Computed values

* NaPt$_3$O$_4$ [Pm-3n, #223], C$_{\mathrm{O}}$ defect, sublattice concentration 1/16: r2SCAN+D3(BJ)-ATM near-Fermi-level density of states (DOS, window half-width ≈ 0.4 eV) 0.174 states/eV per atom
* Au$_3$InSnBi [R3, #146], H$_{\mathrm{i}}^{×}$ defect, 24-atom supercell: TM near-Fermi-level density of states (DOS, window half-width ≈ 0.4 eV) 0.403 states/eV per atom
* Sc$_4$Pt$_2$AuAg [R-3m, #166], Pt$_{\mathrm{Au}}^{×}$ defect, 32-atom supercell: DFT-HSE06 near-Fermi-level density of states (DOS, window half-width ≈ 0.4 eV) 0.494 states/eV per atom
* Ba$_2$CoZnN [P4/mmm, #123]: DFT-HSE06 near-Fermi-level density of states (DOS, window half-width ≈ 0.4 eV) 0.499 states/eV per atom
* Mn$_2$CoIn [F-43m, #216], Zn$_{\mathrm{Co}}$ defect, sublattice concentration 1/8: DFT-PBEsol (remark: doubtful) near-Fermi-level density of states (DOS, window half-width ≈ 0.4 eV) 0.757 states/eV per atom, spin polarization P close to the Fermi level 11.70 %, M$_{tot}$ per cell 14.21 Bohr magnetons, highest spin moment of any atom 3.119 Bohr magnetons
* BaPt2Ga2 [I4/mmm]: DFT-HSE06 near-Fermi-level density of states (DOS, window half-width ≈ 0.4 eV) 0.454 states/eV per atom
* Ga$_6$N$_2$PAs$_3$ [P1, #1], O$_{\mathrm{N}}$ defect (site 2 of 2), sublattice concentration 1/4: DFT-HSE06 near-Fermi-level density of states (DOS, window half-width ≈ 0.4 eV) 0.095 states/eV per atom
* La4AsPTe2 [Pmm2]: DFT-PBEsol near-Fermi-level density of states (DOS, window half-width ≈ 0.4 eV) 0.420 states/eV per atom, G$_{VRH}$ 35.74 GPa, isotropic Young's modulus in the Voigt–Reuss–Hill (VRH) scheme 91.08 GPa, max. Γ phonon freq. (computed cell) 249.8 cm^-1, formation energy referenced to the Pmmn phases of La$_2$AsTe and La$_2$PTe 1.845 meV atom⁻¹, ν$_H$ 0.274
* Zr$_2$Pt$_3$PdSi$_4$ [P-4m2, #115]: DFT-PBEsol near-Fermi-level density of states (DOS, window half-width ≈ 0.4 eV) 0.416 states/eV per atom
* ZrCo$_6$Ge$_6$ [Immm, #71]: vdW-DF3-opt1 near-Fermi-level density of states (DOS, window half-width ≈ 0.4 eV) 0.714 states/eV per atom
* Cr$_2$RhN [P-6m2, #187], Cr$_{\mathrm{Rh}}^{×}$ defect, 36-atom supercell: DFT-r2SCAN near-Fermi-level density of states (DOS, window half-width ≈ 0.4 eV) 0.848 states/eV per atom
* TaNb2MoC2 [P3m1], Zr substituting for Ta, 1 in 4: DFT-PBEsol near-Fermi-level density of states (DOS, window half-width ≈ 0.4 eV) 0.423 states/eV per atom
* Pb2AsI [R3m], neutral As interstitial, 28-atom cell: DFT-r2SCAN near-Fermi-level density of states (DOS, window half-width ≈ 0.4 eV) 0.124 states/eV per atom
* VB2 [P-3m1], Te substituting for B, 1 in 36: OFR2 near-Fermi-level density of states (DOS, window half-width ≈ 0.4 eV) 0.477 states/eV per atom
* LaCoAl [Pbcm, #57]: vdW-DF-C09 near-Fermi-level density of states (DOS, window half-width ≈ 0.4 eV) 0.796 states/eV per atom
* Y$_6$BiAs$_2$S$_3$ [P-1, #2]: optB88-vdW near-Fermi-level density of states (DOS, window half-width ≈ 0.4 eV) 0.346 states/eV per atom
* A15 Ti$_3$Ir, Hf$_{\mathrm{Ti}}$ defect, sublattice concentration 1/24: HSE12s near-Fermi-level density of states (DOS, window half-width ≈ 0.4 eV) 0.945 states/eV per atom
* CaTiNbIr2 [I-4m2], neutral Nb vacancy, 25-atom cell: DFT-HSE06 near-Fermi-level density of states (DOS, window half-width ≈ 0.4 eV) 0.556 states/eV per atom
* Ni2In3 [P-3m1], Y substituting for In (6-fold site), 5.56% Y: rev-vdW-DF2 near-Fermi-level density of states (DOS, window half-width ≈ 0.4 eV) 0.359 states/eV per atom
* Ta$_3$AlB$_8$ [P6/mmm, #191], Vac$_{\mathrm{Al}}^{×}$ defect, 48-atom supercell: r2SCAN+D3(BJ)-ATM near-Fermi-level density of states (DOS, window half-width ≈ 0.4 eV) 0.218 states/eV per atom
* Ir$_2$Rh [P4/mmm, #123], Ir$_{\mathrm{Rh}}^{×}$ defect, 54-atom supercell: DFT-PBEsol near-Fermi-level density of states (DOS, window half-width ≈ 0.4 eV) 1.028 states/eV per atom
* NbW$_7$ [R-3m, #166], Nb$_{\mathrm{W}}^{×}$ defect (site 2 of 3), 32-atom supercell: r2SCAN+D3(BJ)+SOC near-Fermi-level density of states (DOS, window half-width ≈ 0.4 eV) 0.366 states/eV per atom
* K$_2$Mo$_3$As$_3$ [P-6m2, #187], W$_{\mathrm{Mo}}$ defect (site 2 of 2), sublattice concentration 1/12: HSE12s (remark: doubtful: the cell isn't fully relaxed) near-Fermi-level density of states (DOS, window half-width ≈ 0.4 eV) 0.335 states/eV per atom
* Sr$_2$IrCu$_3$Ga$_4$ [P-4m2, #115]: DFT (LDA) near-Fermi-level density of states (DOS, window half-width ≈ 0.4 eV) 0.494 states/eV per atom
* dipalladium silicide (Pd$_2$Si) [P4/nmm, #129], Pd$_{\mathrm{Si}}^{×}$ defect, 24-atom supercell: TASK near-Fermi-level density of states (DOS, window half-width ≈ 0.4 eV) 0.353 states/eV per atom
* HfNi$_2$B$_2$ [I4/mmm, #139], Vac$_{\mathrm{Ni}}^{×}$ defect, 25-atom supercell: DFT-r2SCAN near-Fermi-level density of states (DOS, window half-width ≈ 0.4 eV) 0.511 states/eV per atom
* Mn$_4$Fe$_2$PbSi [P-4m2, #115]: DFT-PBEsol (remark: doubtful) near-Fermi-level density of states (DOS, window half-width ≈ 0.4 eV) 0.863 states/eV per atom, spin polarization P close to the Fermi level 47.41 %, highest spin moment of any atom 2.851 Bohr magnetons
* Ti$_7$VSi$_8$ [Pmmm, #47], Al$_{\mathrm{Si}}$ defect (next to 4 Si, 7 Ti and 1 V), sublattice concentration 1/16: DFT-HSE06 near-Fermi-level density of states (DOS, window half-width ≈ 0.4 eV) 0.454 states/eV per atom
* CrPd$_9$Au$_2$ [P4/mmm, #123], Zn$_{\mathrm{Au}}$ defect, sublattice concentration 1/4: DFT-r2SCAN (remark: not the ground state) near-Fermi-level density of states (DOS, window half-width ≈ 0.4 eV) 1.071 states/eV per atom, highest spin moment of any atom 3.364 Bohr magnetons
* Fe$_2$CoSn$_3$ [Cmmm, #65]: DFT-PBEsol near-Fermi-level density of states (DOS, window half-width ≈ 0.4 eV) 0.888 states/eV per atom, spin polarization P close to the Fermi level -42.94 %, highest spin moment of any atom 1.495 Bohr magnetons
* HfIrCu$_4$ [F-43m, #216], Nb$_{\mathrm{Hf}}$ defect, sublattice concentration 1/4: DFT-PBEsol near-Fermi-level density of states (DOS, window half-width ≈ 0.4 eV) 0.548 states/eV per atom
* Ni2InSn [Pmm2], neutral In vacancy (next to 2 In, 6 Ni and 1 Sn), 24-atom cell: optB86b-vdW near-Fermi-level density of states (DOS, window half-width ≈ 0.4 eV) 0.552 states/eV per atom